Relaxed structures from a DFT study of the reaction SiH3Cl(g) → SiH2Cl* + H* (dissociative adsorption) at the two atoms of the upper terrace's last dimer (bare Si and bare Si) on otherwise H-covered Si(001)-2×1 with rebonded SB steps

They can include metastable forms and reference structures, such as a clean host or a free molecule. Learned potentials proposed many of the starting structures, and made any amorphous part.

A slab (ClH93Si205), relaxed in r2SCAN+rVV10 with the first 128 atoms held:
299
Lattice="15.3748 0 0 0 30.7495 0 0 0 27.5" pbc="T T F"
H 1.922 0.789 6
H 5.766 0.789 6
H 9.609 0.789 6
H 13.453 0.789 6
H 1.922 3.055 6
H 5.766 3.055 6
H 9.609 3.055 6
H 13.453 3.055 6
H 1.922 4.633 6
H 5.766 4.633 6
H 9.609 4.633 6
H 13.453 4.633 6
H 1.922 6.899 6
H 5.766 6.899 6
H 9.609 6.899 6
H 13.453 6.899 6
H 1.922 8.476 6
H 5.766 8.476 6
H 9.609 8.476 6
H 13.453 8.476 6
H 1.922 10.742 6
H 5.766 10.742 6
H 9.609 10.742 6
H 13.453 10.742 6
H 1.922 12.32 6
H 5.766 12.32 6
H 9.609 12.32 6
H 13.453 12.32 6
H 1.922 14.586 6
H 5.766 14.586 6
H 9.609 14.586 6
H 13.453 14.586 6
H 1.922 16.164 6
H 5.766 16.164 6
H 9.609 16.164 6
H 13.453 16.164 6
H 1.922 18.43 6
H 5.766 18.43 6
H 9.609 18.43 6
H 13.453 18.43 6
H 1.922 20.007 6
H 5.766 20.007 6
H 9.609 20.007 6
H 13.453 20.007 6
H 1.922 22.273 6
H 5.766 22.273 6
H 9.609 22.273 6
H 13.453 22.273 6
H 1.922 23.851 6
H 5.766 23.851 6
H 9.609 23.851 6
H 13.453 23.851 6
H 1.922 26.117 6
H 5.766 26.117 6
H 9.609 26.117 6
H 13.453 26.117 6
H 1.922 27.695 6
H 5.766 27.695 6
H 9.609 27.695 6
H 13.453 27.695 6
H 1.922 29.961 6
H 5.766 29.961 6
H 9.609 29.961 6
H 13.453 29.961 6
Si 1.922 1.922 6.968
Si 5.766 1.922 6.968
Si 9.609 1.922 6.968
Si 13.453 1.922 6.968
Si 1.922 5.766 6.968
Si 5.766 5.766 6.968
Si 9.609 5.766 6.968
Si 13.453 5.766 6.968
Si 1.922 9.609 6.968
Si 5.766 9.609 6.968
Si 9.609 9.609 6.968
Si 13.453 9.609 6.968
Si 1.922 13.453 6.968
Si 5.766 13.453 6.968
Si 9.609 13.453 6.968
Si 13.453 13.453 6.968
Si 1.922 17.297 6.968
Si 5.766 17.297 6.968
Si 9.609 17.297 6.968
Si 13.453 17.297 6.968
Si 1.922 21.14 6.968
Si 5.766 21.14 6.968
Si 9.609 21.14 6.968
Si 13.453 21.14 6.968
Si 1.922 24.984 6.968
Si 5.766 24.984 6.968
Si 9.609 24.984 6.968
Si 13.453 24.984 6.968
Si 1.922 28.828 6.968
Si 5.766 28.828 6.968
Si 9.609 28.828 6.968
Si 13.453 28.828 6.968
Si 0 1.922 8.327
Si 3.844 1.922 8.327
Si 7.687 1.922 8.327
Si 11.531 1.922 8.327
Si 0 5.766 8.327
Si 3.844 5.766 8.327
Si 7.687 5.766 8.327
Si 11.531 5.766 8.327
Si 0 9.609 8.327
Si 3.844 9.609 8.327
Si 7.687 9.609 8.327
Si 11.531 9.609 8.327
Si 0 13.453 8.327
Si 3.844 13.453 8.327
Si 7.687 13.453 8.327
Si 11.531 13.453 8.327
Si 0 17.297 8.327
Si 3.844 17.297 8.327
Si 7.687 17.297 8.327
Si 11.531 17.297 8.327
Si 0 21.14 8.327
Si 3.844 21.14 8.327
Si 7.687 21.14 8.327
Si 11.531 21.14 8.327
Si 0 24.984 8.327
Si 3.844 24.984 8.327
Si 7.687 24.984 8.327
Si 11.531 24.984 8.327
Si 0 28.828 8.327
Si 3.844 28.828 8.327
Si 7.687 28.828 8.327
Si 11.531 28.828 8.327
Si 0 3.843 9.63
Si 3.843 3.843 9.63
Si 7.687 3.843 9.63
Si 11.531 3.843 9.63
Si 3.867 11.526 9.616
Si 7.675 11.526 9.615
Si 11.557 11.524 9.613
Si 15.357 11.526 9.617
Si 3.863 26.911 9.615
Si 7.667 26.911 9.615
Si 11.551 26.911 9.615
Si 15.355 26.911 9.615
Si 3.87 15.381 9.671
Si 7.666 15.381 9.672
Si 11.546 15.38 9.675
Si 15.344 15.38 9.674
Si 3.877 19.219 9.712
Si 7.655 19.221 9.708
Si 11.564 19.221 9.708
Si 15.343 19.22 9.711
Si 3.868 23.057 9.668
Si 7.662 23.058 9.668
Si 11.556 23.057 9.668
Si 15.35 23.057 9.669
Si 0 7.715 9.791
Si 3.845 7.716 9.792
Si 7.684 7.715 9.791
Si 11.532 7.716 9.793
Si 3.845 30.719 9.794
Si 7.685 30.72 9.794
Si 11.533 30.719 9.794
Si 15.373 30.719 9.794
Si 1.922 3.843 10.944
Si 5.765 3.842 10.944
Si 9.609 3.839 10.944
Si 13.453 3.841 10.944
Si 1.925 11.496 10.868
Si 9.619 11.483 10.862
Si 1.922 26.94 10.869
Si 9.609 26.946 10.867
Si 5.771 11.574 10.958
Si 13.455 11.573 10.961
Si 1.921 15.381 10.953
Si 9.603 15.376 10.973
Si 1.922 19.219 11.007
Si 9.609 19.235 11
Si 1.921 23.057 10.953
Si 9.609 23.067 10.95
Si 5.765 26.86 10.957
Si 13.453 26.859 10.957
Si 5.769 15.429 11.077
Si 13.443 15.424 11.083
Si 5.765 23.013 11.071
Si 13.453 23.013 11.073
Si 9.606 7.746 11.23
Si 1.923 7.755 11.232
Si 5.763 7.771 11.241
Si 13.457 7.769 11.239
Si 5.768 19.224 11.175
Si 13.453 19.225 11.173
Si 1.922 30.679 11.233
Si 5.765 30.66 11.243
Si 9.609 30.682 11.232
Si 13.453 30.66 11.243
Si 1.923 13.393 12.16
Si 9.61 13.38 12.177
Si 1.921 25.044 12.161
Si 9.609 25.052 12.159
Si 5.765 13.466 12.338
Si 1.922 17.269 12.305
Si 9.602 17.283 12.308
Si 1.921 21.169 12.305
Si 9.608 21.182 12.3
Si 5.765 24.97 12.337
Si 13.452 24.97 12.339
Si 1.922 2.009 12.428
Si 5.765 2.002 12.426
Si 9.609 2.008 12.429
Si 13.453 2.002 12.426
Si 1.922 5.676 12.428
Si 5.765 5.681 12.426
Si 9.608 5.671 12.427
Si 13.453 5.68 12.425
Si 13.46 13.461 12.35
Si 1.922 9.845 12.522
Si 9.6 9.829 12.51
Si 1.922 28.589 12.525
Si 9.609 28.595 12.522
Si 5.762 9.868 12.555
Si 13.462 9.862 12.555
Si 5.766 17.279 12.559
Si 13.46 17.279 12.557
Si 5.766 21.172 12.556
Si 13.451 21.171 12.559
Si 5.764 28.561 12.557
Si 13.454 28.561 12.557
Si -0.001 2.637 13.642
Si 3.845 2.637 13.641
Si 7.685 2.635 13.642
Si 11.533 2.636 13.641
Si -0.001 5.048 13.642
Si 3.845 5.048 13.642
Si 7.685 5.046 13.641
Si 11.532 5.047 13.641
Si 0.071 13.125 13.575
Si 3.783 13.128 13.565
Si 7.741 13.108 13.571
Si 11.485 13.054 13.573
Si 0.062 25.305 13.567
Si 3.781 25.305 13.567
Si 7.749 25.315 13.565
Si 11.467 25.318 13.565
Si 0.029 10.628 13.738
Si 3.82 10.629 13.734
Si 7.703 10.613 13.734
Si 11.506 10.57 13.73
Si 0.023 27.804 13.736
Si 3.82 27.804 13.736
Si 7.711 27.81 13.733
Si 11.507 27.811 13.733
Si 0.12 17.181 13.811
Si 3.73 17.184 13.803
Si 7.799 17.206 13.818
Si 11.423 17.257 13.807
Si 0.115 21.259 13.805
Si 3.728 21.259 13.804
Si 7.803 21.281 13.802
Si 11.411 21.288 13.803
Si 10.629 15.091 14.505
Si 8.396 15.082 14.823
Si 0.726 15.063 14.898
Si 3.144 15.067 14.895
Si 0.712 23.373 14.901
Si 3.132 23.372 14.901
Si 8.397 23.39 14.9
Si 10.817 23.394 14.901
H 0 2.11 15.039
H 3.844 2.11 15.039
H 7.686 2.108 15.039
H 11.532 2.11 15.039
H -0.001 5.574 15.039
H 3.845 5.574 15.039
H 7.687 5.573 15.039
H 11.531 5.575 15.038
Si 0.717 19.222 14.983
Si 3.131 19.221 14.981
Si 8.39 19.255 14.989
Si 10.802 19.275 14.996
H 0.047 10.135 15.147
H 3.803 10.139 15.144
H 7.729 10.114 15.141
H 11.482 10.091 15.142
H 0.039 28.296 15.145
H 3.804 28.296 15.145
H 7.727 28.302 15.143
H 11.491 28.303 15.142
H 0.265 15.064 16.32
H 3.625 15.067 16.309
H 0.227 23.371 16.315
H 3.616 23.371 16.314
H 7.908 23.385 16.312
H 11.307 23.387 16.312
H 12.955 15.25 16.448
H 0.223 19.22 16.394
H 3.625 19.22 16.391
H 7.899 19.255 16.4
H 11.308 19.256 16.401
Cl 13.504 12.419 16.692
Si 12.9 14.213 17.504
H 11.516 14.054 17.994
H 13.822 14.548 18.61

A slab (ClH93Si205), relaxed in r2SCAN+rVV10 with the first 128 atoms held:
299
Lattice="15.3748 0 0 0 30.7495 0 0 0 27.5" pbc="T T F"
H 1.922 0.789 6
H 5.766 0.789 6
H 9.609 0.789 6
H 13.453 0.789 6
H 1.922 3.055 6
H 5.766 3.055 6
H 9.609 3.055 6
H 13.453 3.055 6
H 1.922 4.633 6
H 5.766 4.633 6
H 9.609 4.633 6
H 13.453 4.633 6
H 1.922 6.899 6
H 5.766 6.899 6
H 9.609 6.899 6
H 13.453 6.899 6
H 1.922 8.476 6
H 5.766 8.476 6
H 9.609 8.476 6
H 13.453 8.476 6
H 1.922 10.742 6
H 5.766 10.742 6
H 9.609 10.742 6
H 13.453 10.742 6
H 1.922 12.32 6
H 5.766 12.32 6
H 9.609 12.32 6
H 13.453 12.32 6
H 1.922 14.586 6
H 5.766 14.586 6
H 9.609 14.586 6
H 13.453 14.586 6
H 1.922 16.164 6
H 5.766 16.164 6
H 9.609 16.164 6
H 13.453 16.164 6
H 1.922 18.43 6
H 5.766 18.43 6
H 9.609 18.43 6
H 13.453 18.43 6
H 1.922 20.007 6
H 5.766 20.007 6
H 9.609 20.007 6
H 13.453 20.007 6
H 1.922 22.273 6
H 5.766 22.273 6
H 9.609 22.273 6
H 13.453 22.273 6
H 1.922 23.851 6
H 5.766 23.851 6
H 9.609 23.851 6
H 13.453 23.851 6
H 1.922 26.117 6
H 5.766 26.117 6
H 9.609 26.117 6
H 13.453 26.117 6
H 1.922 27.695 6
H 5.766 27.695 6
H 9.609 27.695 6
H 13.453 27.695 6
H 1.922 29.961 6
H 5.766 29.961 6
H 9.609 29.961 6
H 13.453 29.961 6
Si 1.922 1.922 6.968
Si 5.766 1.922 6.968
Si 9.609 1.922 6.968
Si 13.453 1.922 6.968
Si 1.922 5.766 6.968
Si 5.766 5.766 6.968
Si 9.609 5.766 6.968
Si 13.453 5.766 6.968
Si 1.922 9.609 6.968
Si 5.766 9.609 6.968
Si 9.609 9.609 6.968
Si 13.453 9.609 6.968
Si 1.922 13.453 6.968
Si 5.766 13.453 6.968
Si 9.609 13.453 6.968
Si 13.453 13.453 6.968
Si 1.922 17.297 6.968
Si 5.766 17.297 6.968
Si 9.609 17.297 6.968
Si 13.453 17.297 6.968
Si 1.922 21.14 6.968
Si 5.766 21.14 6.968
Si 9.609 21.14 6.968
Si 13.453 21.14 6.968
Si 1.922 24.984 6.968
Si 5.766 24.984 6.968
Si 9.609 24.984 6.968
Si 13.453 24.984 6.968
Si 1.922 28.828 6.968
Si 5.766 28.828 6.968
Si 9.609 28.828 6.968
Si 13.453 28.828 6.968
Si 0 1.922 8.327
Si 3.844 1.922 8.327
Si 7.687 1.922 8.327
Si 11.531 1.922 8.327
Si 0 5.766 8.327
Si 3.844 5.766 8.327
Si 7.687 5.766 8.327
Si 11.531 5.766 8.327
Si 0 9.609 8.327
Si 3.844 9.609 8.327
Si 7.687 9.609 8.327
Si 11.531 9.609 8.327
Si 0 13.453 8.327
Si 3.844 13.453 8.327
Si 7.687 13.453 8.327
Si 11.531 13.453 8.327
Si 0 17.297 8.327
Si 3.844 17.297 8.327
Si 7.687 17.297 8.327
Si 11.531 17.297 8.327
Si 0 21.14 8.327
Si 3.844 21.14 8.327
Si 7.687 21.14 8.327
Si 11.531 21.14 8.327
Si 0 24.984 8.327
Si 3.844 24.984 8.327
Si 7.687 24.984 8.327
Si 11.531 24.984 8.327
Si 0 28.828 8.327
Si 3.844 28.828 8.327
Si 7.687 28.828 8.327
Si 11.531 28.828 8.327
Si 0 3.843 9.63
Si 3.843 3.843 9.63
Si 7.688 3.843 9.63
Si 11.531 3.843 9.629
Si 3.857 11.526 9.615
Si 7.657 11.524 9.61
Si 11.541 11.527 9.618
Si 15.348 11.527 9.617
Si 3.863 26.911 9.615
Si 7.668 26.911 9.615
Si 11.552 26.911 9.615
Si 15.356 26.911 9.615
Si 3.873 15.38 9.673
Si 7.673 15.379 9.676
Si 11.556 15.38 9.672
Si 15.35 15.381 9.672
Si 3.874 19.219 9.71
Si 7.653 19.221 9.707
Si 11.565 19.221 9.708
Si 15.34 19.218 9.714
Si 3.868 23.057 9.668
Si 7.663 23.057 9.668
Si 11.558 23.058 9.667
Si 15.351 23.057 9.669
Si -0.001 7.716 9.793
Si 3.843 7.716 9.791
Si 7.687 7.716 9.793
Si 11.536 7.715 9.791
Si 3.846 30.719 9.794
Si 7.686 30.719 9.794
Si 11.534 30.72 9.794
Si 15.373 30.719 9.794
Si 1.922 3.843 10.944
Si 5.766 3.841 10.943
Si 9.61 3.84 10.943
Si 13.453 3.842 10.944
Si 1.916 11.496 10.869
Si 9.592 11.487 10.862
Si 9.611 23.067 10.949
Si 1.922 26.94 10.869
Si 9.61 26.946 10.867
Si 5.76 11.573 10.957
Si 13.445 11.575 10.961
Si 1.924 15.381 10.956
Si 9.619 15.379 10.971
Si 1.921 19.217 11.008
Si 9.61 19.237 10.995
Si 1.922 23.056 10.953
Si 5.766 26.859 10.957
Si 13.454 26.859 10.957
Si 5.775 15.426 11.081
Si 13.452 15.43 11.08
Si 5.765 23.012 11.071
Si 13.454 23.012 11.072
Si 9.615 7.747 11.229
Si 1.921 7.755 11.233
Si 5.762 7.767 11.236
Si 13.455 7.773 11.243
Si 5.764 19.224 11.171
Si 13.45 19.22 11.179
Si 1.922 30.679 11.233
Si 5.765 30.66 11.243
Si 9.61 30.681 11.232
Si 13.454 30.66 11.244
Si 1.919 13.392 12.161
Si 9.612 13.383 12.18
Si 1.923 25.044 12.161
Si 9.611 25.051 12.159
Si 5.757 13.461 12.342
Si 13.452 13.468 12.342
Si 1.924 17.269 12.308
Si 9.621 17.288 12.302
Si 1.923 21.168 12.305
Si 9.614 21.182 12.297
Si 5.767 24.97 12.338
Si 13.453 24.969 12.338
Si 1.922 2.009 12.428
Si 5.766 2.002 12.426
Si 9.61 2.008 12.428
Si 13.454 2.002 12.426
Si 1.922 5.676 12.428
Si 5.765 5.68 12.425
Si 9.611 5.672 12.427
Si 13.454 5.681 12.426
Si 1.921 9.846 12.524
Si 9.625 9.832 12.511
Si 5.756 9.861 12.549
Si 1.922 28.589 12.525
Si 9.61 28.594 12.522
Si 13.456 9.87 12.559
Si 5.758 17.279 12.556
Si 13.45 17.274 12.568
Si 5.765 21.17 12.555
Si 13.454 21.17 12.557
Si 5.765 28.56 12.557
Si 13.454 28.56 12.558
Si -0.001 2.637 13.641
Si 3.845 2.637 13.641
Si 7.686 2.637 13.641
Si 11.534 2.635 13.641
Si -0.001 5.047 13.642
Si 3.845 5.047 13.641
Si 7.687 5.048 13.64
Si 11.534 5.046 13.641
Si 7.726 13.048 13.573
Si 0.061 13.131 13.569
Si 3.775 13.126 13.572
Si 11.475 13.124 13.58
Si 0.063 25.305 13.567
Si 3.782 25.305 13.567
Si 7.751 25.315 13.564
Si 11.469 25.313 13.565
Si 0.024 10.631 13.736
Si 3.819 10.627 13.736
Si 7.713 10.564 13.722
Si 11.518 10.624 13.738
Si 0.024 27.803 13.736
Si 3.821 27.804 13.736
Si 7.712 27.81 13.733
Si 11.508 27.809 13.734
Si 0.117 17.181 13.807
Si 3.728 17.18 13.814
Si 11.411 17.183 13.825
Si 7.798 17.254 13.798
Si 0.117 21.258 13.805
Si 3.729 21.257 13.806
Si 7.807 21.286 13.794
Si 11.416 21.275 13.802
Si 8.626 15.079 14.465
Si 0.71 15.066 14.9
Si 3.129 15.063 14.905
Si 10.847 15.073 14.901
Si 0.713 23.371 14.901
Si 3.133 23.372 14.901
Si 8.401 23.39 14.898
Si 10.82 23.385 14.9
H 0 2.11 15.039
H 3.844 2.11 15.039
H 7.687 2.111 15.039
H 11.533 2.108 15.038
H -0.001 5.574 15.039
H 3.846 5.574 15.039
H 7.688 5.576 15.037
H 11.532 5.574 15.038
Si 0.716 19.22 14.983
Si 3.131 19.22 14.987
Si 10.828 19.245 14.988
Si 8.417 19.273 14.983
H 0.04 10.139 15.146
H 3.806 10.133 15.144
H 7.729 10.094 15.138
H 11.486 10.116 15.142
H 0.04 28.295 15.145
H 3.805 28.295 15.145
H 7.728 28.3 15.143
H 11.492 28.301 15.143
H 0.227 15.066 16.314
H 3.603 15.056 16.32
H 0.228 23.371 16.314
H 3.618 23.372 16.314
H 7.911 23.381 16.309
H 11.307 23.381 16.312
H 0.221 19.221 16.393
H 3.624 19.222 16.396
H 7.895 19.272 16.383
H 11.309 19.253 16.403
Cl 6.413 16.257 17.188
H 9.198 17.032 17.352
Si 8.056 16.871 18.276
H 7.716 18.152 18.93
H 8.342 15.83 19.285

A slab (ClH93Si205), relaxed in r2SCAN+rVV10 with the first 128 atoms held:
299
Lattice="15.3748 0 0 0 30.7495 0 0 0 27.5" pbc="T T F"
H 1.922 0.789 6
H 5.766 0.789 6
H 9.609 0.789 6
H 13.453 0.789 6
H 1.922 3.055 6
H 5.766 3.055 6
H 9.609 3.055 6
H 13.453 3.055 6
H 1.922 4.633 6
H 5.766 4.633 6
H 9.609 4.633 6
H 13.453 4.633 6
H 1.922 6.899 6
H 5.766 6.899 6
H 9.609 6.899 6
H 13.453 6.899 6
H 1.922 8.476 6
H 5.766 8.476 6
H 9.609 8.476 6
H 13.453 8.476 6
H 1.922 10.742 6
H 5.766 10.742 6
H 9.609 10.742 6
H 13.453 10.742 6
H 1.922 12.32 6
H 5.766 12.32 6
H 9.609 12.32 6
H 13.453 12.32 6
H 1.922 14.586 6
H 5.766 14.586 6
H 9.609 14.586 6
H 13.453 14.586 6
H 1.922 16.164 6
H 5.766 16.164 6
H 9.609 16.164 6
H 13.453 16.164 6
H 1.922 18.43 6
H 5.766 18.43 6
H 9.609 18.43 6
H 13.453 18.43 6
H 1.922 20.007 6
H 5.766 20.007 6
H 9.609 20.007 6
H 13.453 20.007 6
H 1.922 22.273 6
H 5.766 22.273 6
H 9.609 22.273 6
H 13.453 22.273 6
H 1.922 23.851 6
H 5.766 23.851 6
H 9.609 23.851 6
H 13.453 23.851 6
H 1.922 26.117 6
H 5.766 26.117 6
H 9.609 26.117 6
H 13.453 26.117 6
H 1.922 27.695 6
H 5.766 27.695 6
H 9.609 27.695 6
H 13.453 27.695 6
H 1.922 29.961 6
H 5.766 29.961 6
H 9.609 29.961 6
H 13.453 29.961 6
Si 1.922 1.922 6.968
Si 5.766 1.922 6.968
Si 9.609 1.922 6.968
Si 13.453 1.922 6.968
Si 1.922 5.766 6.968
Si 5.766 5.766 6.968
Si 9.609 5.766 6.968
Si 13.453 5.766 6.968
Si 1.922 9.609 6.968
Si 5.766 9.609 6.968
Si 9.609 9.609 6.968
Si 13.453 9.609 6.968
Si 1.922 13.453 6.968
Si 5.766 13.453 6.968
Si 9.609 13.453 6.968
Si 13.453 13.453 6.968
Si 1.922 17.297 6.968
Si 5.766 17.297 6.968
Si 9.609 17.297 6.968
Si 13.453 17.297 6.968
Si 1.922 21.14 6.968
Si 5.766 21.14 6.968
Si 9.609 21.14 6.968
Si 13.453 21.14 6.968
Si 1.922 24.984 6.968
Si 5.766 24.984 6.968
Si 9.609 24.984 6.968
Si 13.453 24.984 6.968
Si 1.922 28.828 6.968
Si 5.766 28.828 6.968
Si 9.609 28.828 6.968
Si 13.453 28.828 6.968
Si 0 1.922 8.327
Si 3.844 1.922 8.327
Si 7.687 1.922 8.327
Si 11.531 1.922 8.327
Si 0 5.766 8.327
Si 3.844 5.766 8.327
Si 7.687 5.766 8.327
Si 11.531 5.766 8.327
Si 0 9.609 8.327
Si 3.844 9.609 8.327
Si 7.687 9.609 8.327
Si 11.531 9.609 8.327
Si 0 13.453 8.327
Si 3.844 13.453 8.327
Si 7.687 13.453 8.327
Si 11.531 13.453 8.327
Si 0 17.297 8.327
Si 3.844 17.297 8.327
Si 7.687 17.297 8.327
Si 11.531 17.297 8.327
Si 0 21.14 8.327
Si 3.844 21.14 8.327
Si 7.687 21.14 8.327
Si 11.531 21.14 8.327
Si 0 24.984 8.327
Si 3.844 24.984 8.327
Si 7.687 24.984 8.327
Si 11.531 24.984 8.327
Si 0 28.828 8.327
Si 3.844 28.828 8.327
Si 7.687 28.828 8.327
Si 11.531 28.828 8.327
Si 0 3.843 9.63
Si 3.844 3.843 9.63
Si 7.688 3.843 9.63
Si 11.531 3.843 9.629
Si 3.859 11.526 9.616
Si 7.659 11.523 9.61
Si 11.543 11.526 9.616
Si 15.351 11.527 9.617
Si 3.863 26.911 9.615
Si 7.668 26.911 9.615
Si 11.551 26.911 9.615
Si 15.356 26.911 9.615
Si 3.874 15.38 9.673
Si 7.674 15.379 9.675
Si 11.555 15.381 9.671
Si 15.349 15.381 9.671
Si 3.875 19.219 9.71
Si 7.653 19.221 9.708
Si 11.563 19.22 9.709
Si 15.339 19.218 9.712
Si 3.869 23.057 9.669
Si 7.663 23.057 9.668
Si 11.557 23.058 9.667
Si 15.351 23.057 9.669
Si -0.001 7.716 9.793
Si 3.843 7.715 9.791
Si 7.688 7.716 9.793
Si 11.536 7.715 9.791
Si 3.846 30.719 9.794
Si 7.686 30.719 9.794
Si 11.534 30.719 9.794
Si 15.373 30.719 9.794
Si 1.922 3.843 10.944
Si 5.766 3.841 10.944
Si 9.61 3.84 10.944
Si 13.453 3.842 10.944
Si 1.918 11.496 10.87
Si 9.594 11.483 10.86
Si 1.922 26.94 10.869
Si 9.61 26.946 10.867
Si 5.761 11.574 10.958
Si 13.447 11.575 10.96
Si 1.924 15.381 10.954
Si 9.618 15.377 10.972
Si 1.92 19.22 11.006
Si 9.608 19.234 11
Si 1.922 23.057 10.953
Si 9.611 23.066 10.95
Si 5.765 26.859 10.957
Si 13.454 26.859 10.957
Si 5.776 15.426 11.081
Si 13.451 15.43 11.078
Si 5.766 23.012 11.073
Si 13.454 23.012 11.072
Si 9.615 7.746 11.23
Si 1.922 7.755 11.233
Si 5.763 7.767 11.236
Si 13.455 7.773 11.242
Si 5.764 19.225 11.173
Si 13.449 19.222 11.177
Si 1.922 30.679 11.233
Si 5.765 30.66 11.244
Si 9.61 30.681 11.233
Si 13.454 30.66 11.244
Si 1.921 13.393 12.163
Si 9.615 13.38 12.174
Si 1.922 25.044 12.161
Si 9.61 25.051 12.159
Si 5.762 13.463 12.345
Si 13.453 13.467 12.338
Si 1.919 17.271 12.303
Si 9.619 17.283 12.309
Si 1.922 21.169 12.305
Si 9.612 21.181 12.3
Si 5.767 24.97 12.338
Si 13.453 24.97 12.337
Si 1.922 2.009 12.428
Si 5.766 2.002 12.426
Si 9.61 2.008 12.429
Si 13.454 2.002 12.426
Si 1.922 5.676 12.429
Si 5.765 5.68 12.425
Si 9.611 5.672 12.427
Si 13.454 5.681 12.426
Si 1.921 9.846 12.524
Si 9.626 9.831 12.51
Si 5.758 9.861 12.549
Si 1.922 28.589 12.525
Si 9.61 28.594 12.522
Si 13.456 9.87 12.557
Si 5.761 17.28 12.557
Si 13.447 17.276 12.564
Si 5.768 21.17 12.558
Si 13.451 21.171 12.557
Si 5.765 28.56 12.557
Si 13.454 28.56 12.558
Si -0.001 2.637 13.641
Si 3.845 2.637 13.641
Si 7.686 2.637 13.641
Si 11.534 2.636 13.642
Si -0.001 5.048 13.642
Si 3.845 5.047 13.642
Si 7.687 5.048 13.64
Si 11.534 5.046 13.642
Si 7.735 13.05 13.571
Si 0.061 13.129 13.567
Si 3.778 13.126 13.573
Si 11.478 13.125 13.577
Si 0.063 25.305 13.567
Si 3.782 25.305 13.567
Si 7.751 25.316 13.565
Si 11.469 25.312 13.566
Si 0.024 10.63 13.736
Si 3.82 10.625 13.737
Si 7.716 10.565 13.721
Si 11.519 10.626 13.737
Si 0.024 27.804 13.736
Si 3.82 27.804 13.736
Si 7.712 27.81 13.733
Si 11.508 27.808 13.734
Si 0.113 17.185 13.803
Si 3.724 17.186 13.805
Si 11.415 17.188 13.826
Si 7.796 17.256 13.811
Si 0.115 21.26 13.803
Si 3.729 21.259 13.804
Si 7.809 21.284 13.8
Si 11.415 21.273 13.805
Si 8.633 15.081 14.469
Si 0.701 15.068 14.897
Si 3.118 15.068 14.889
Si 10.852 15.076 14.892
Si 0.712 23.372 14.901
Si 3.132 23.372 14.901
Si 8.401 23.39 14.9
Si 10.821 23.385 14.901
H 0 2.11 15.039
H 3.844 2.11 15.039
H 7.687 2.111 15.039
H 11.533 2.108 15.039
H -0.001 5.574 15.039
H 3.846 5.574 15.039
H 7.688 5.575 15.037
H 11.532 5.574 15.039
Si 0.711 19.222 14.981
Si 3.125 19.223 14.983
Si 10.829 19.244 14.993
Si 8.417 19.274 14.999
H 0.04 10.139 15.146
H 3.806 10.134 15.146
H 7.732 10.094 15.137
H 11.488 10.119 15.141
H 0.04 28.295 15.145
H 3.805 28.295 15.145
H 7.728 28.302 15.143
H 11.492 28.3 15.143
H 0.228 15.069 16.313
H 3.583 15.076 16.313
H 0.227 23.371 16.314
H 3.617 23.371 16.314
H 7.911 23.383 16.311
H 11.309 23.383 16.313
H 6.228 14.807 16.434
H 5.662 17.168 16.378
H 0.218 19.22 16.391
H 3.618 19.22 16.393
H 11.317 19.249 16.404
H 7.9 19.265 16.398
Si 6.091 16.042 17.24
Cl 7.939 16.494 18.024
H 5.146 15.844 18.357
